Calculations on Ta5W2 in No. 12 with MACE-MPA-0 (machine-learned potential) yield an E_f of -0.07 eV per atom.

Calculations on Ti2SnO in No. 194 with PBEsol yield an E_f of -1.44 eV per atom.

Calculations on double perovskite Sr2TiMoO6 in No. 225 with HSE06 yield an E_f of -2.79 eV per atom.

Calculations on Mg2Mn2S3Se in R3m with rSCAN (remark: not the ground state; doubtful: it includes the strain energy of another functional's geometry) yield an E_f of -1.31 eV per atom.

With MACE-MPA-0 (machine-learned potential), we obtain for Nb4Mo2Co7 in No. 160 an E_f of -0.12 eV per atom.

With LDA, we obtain for YGe2 in No. 191 (remark: doubtful: it includes the strain energy of another functional's geometry) an E_f of -0.57 eV per atom.

Calculations on Ni5PdIn9 in No. 157 with PBEsol yield an E_f of -0.24 eV per atom.

Calculations on LuNbO4 in No. 141 with WC (remark: doubtful: it includes the strain energy of another functional's geometry) yield an E_f of -3.09 eV per atom.

Calculations on Pd5Ag2S in No. 107 with optB86b-vdW yield an E_f of -0.09 eV per atom.

Calculations on Na2SrCdSb2 in No. 115 with r2SCAN yield an E_f of -0.62 eV per atom.

Calculations on In2BSbAs2 in No. 44 with SevenNet-l3i5 (machine-learned potential) yield an E_f of 0.11 eV per atom.

With rev-vdW-DF2, we obtain for W2MoSe4Te2 in No. 187 an E_f of -0.42 eV per atom.